DFT results

Within r2SCAN+D4, LiSb$_{2}$Te$_{4}$ (R$\bar{3}$m) is found to have a ρ$_{0λ}$ of 30.1 10⁻¹⁶ Ω m², a ρ$_{0λ}$ along the optimal transport axis of 25.0 10⁻¹⁶ Ω m², a ρλ along the worst axis of 51.4 10⁻¹⁶ Ω m² and a current spin polarization (I$_{maj}$ − I$_{min}$)/(I$_{maj}$ + I$_{min}$) of 0.00 %. The (100) surface of Hf4Zn2O (C2/m) was studied in r²SCAN, where its surface formation energy equals 1.59 J m-2. Within r2SCAN+rVV10, ZnIn2GeN4 (Pc) is found to have an E$_{form}$ of -0.26 eV per atom. Within the study of doping limits (r2SCAN, against HSE06's band edges), CuZn2InSe4 (I-42m) is found to have a p-type doping limit relative to the valence band maximum of 0.30 eV, an n-type doping limit (E$_{CBM}$ − E$_{F}$) of 0.17 eV and a lesser of the p-type doping limit above E$_{V}$ and the n-type doping limit below E$_{C}$ of 0.17 eV.